Simulation summary

| Crystal | Case | Functional | Remark | Result |
|---|---|---|---|---|
| amorphous In-Zn oxide (In:Zn = 2:1) | In atom (neighbours O at 2.11, 2.20, 2.20 and 2.23 Å; H at 1.80 Å; nearest metal In at 3.14 Å; 1.8 Å from the defect) at an O vacancy holding one H (charge +1; as H on metal; the missing O was bonded to 3 In and 1 Zn; nearest metals In at 2.3 Å, In at 2.4 Å, In at 2.4 Å, Zn at 2.7 Å and In at 2.9 Å) | HSE06 on r2SCAN geometries | such values missed their lab check, which had only other elements; a learned potential made the glass; the structure isn't a minimum in HSE06; includes a lasting rearrangement of the glass | quadrupole coupling C_Q of ¹¹⁵In -242 MHz; field-gradient asymmetry η 0.29 |
| amorphous In-Ga-Zn-O (In:Ga:Zn = 3:1:1) | In atom (bonded to 6 O at 2.15 to 2.28 Å), defect-free, quenched sample 6 | r2SCAN | such values missed their lab check, which had only other elements; a learned potential made the glass | quadrupole coupling C_Q of ¹¹⁵In -104 MHz; field-gradient asymmetry η 0.88 |
| amorphous In-Ga-Zn-O (In:Ga:Zn = 5:1:6) | In atom (bonded to 6 O; 3.95 Å from the defect) at an O vacancy holding one H (charge -1; as H on metal; the missing O was bonded to 4 In; nearest metals In at 1.5 Å, In at 2.1 Å, In at 2.2 Å, In at 2.5 Å and Zn at 3.7 Å) | HSE06 on r2SCAN geometries | such values missed their lab check, which had only other elements; a learned potential made the glass; it may ionize in a larger cell; metals trap two of the electrons, and in HSE06 such forms are almost never as stable as charge +1 | quadrupole coupling C_Q of ¹¹⁵In 178 MHz |
| amorphous InZnO_x (In/Zn = 1/5) | In atom (bonded to 5 O; 3.94 Å from the defect) at interstitial H (charge -1; as H on metal; nearest metals Zn at 1.6 Å, Zn at 1.8 Å, Zn at 2.2 Å, Zn at 3.3 Å and Zn at 3.3 Å) | HSE06 on r2SCAN geometries | such values missed their lab check, which had only other elements; a learned potential made the glass; usually not the lowest form at this charge; includes a lasting rearrangement of the glass | quadrupole coupling C_Q of ¹¹⁵In 349 MHz |
| amorphous InGaZnO4 | In atom (bonded to 5 O; to 6 O without the defect; 2.37 Å from the defect) at an O vacancy with one H 4.1 Å away (charge -1; as H on metal; the missing O was bonded to 2 Ga and 1 Zn; the metals nearest to the vacant site are In at 2.0 Å, In at 2.1 Å, In at 2.4 Å, Ga at 2.8 Å and Ga at 3.5 Å) | LAK on r2SCAN geometries | such values missed their lab check, which had only other elements; a learned potential made the glass; it may ionize in a larger cell; metals trap two of the electrons, and in HSE06 such forms are almost never as stable as charge +1 | quadrupole coupling C_Q of ¹¹⁵In -343 MHz |
| amorphous InZnO_x (In/Zn = 1/2) | In atom (bonded to 5 O at 2.08 to 2.18 Å), defect-free, quenched sample 6 | HSE06 on r2SCAN geometries | such values missed their lab check, which had only other elements; a learned potential made the glass | quadrupole coupling C_Q of ¹¹⁵In 166 MHz |
| amorphous In2O3 | In atom (bonded to 5 O; 3.49 Å from the defect) at interstitial H (charge +1; as a hydroxyl; nearest metals In at 2.6 Å, In at 2.7 Å, In at 3.1 Å, In at 3.3 Å and In at 3.4 Å) | HSE06 on r2SCAN geometries | such values missed their lab check, which had only other elements; a learned potential made the glass; includes a lasting rearrangement of the glass | quadrupole coupling C_Q of ¹¹⁵In 265 MHz |
| amorphous In-Ga-Zn oxide (In:Ga:Zn = 2:3:1) | In atom (bonded to 4 O and 1 H; to 5 O without the defect; 1.93 Å from the defect) at an O vacancy holding two H (charge +2; as one H on metal and a hydroxyl; the missing O was bonded to 1 In and 2 Ga; nearest metals Ga at 1.9 Å, In at 1.9 Å, Ga at 3.1 Å, Ga at 3.2 Å and Ga at 3.6 Å) | HSE06 on r2SCAN geometries | such values missed their lab check, which had only other elements; a learned potential made the glass; includes a lasting rearrangement of the glass | quadrupole coupling C_Q of ¹¹⁵In 232 MHz |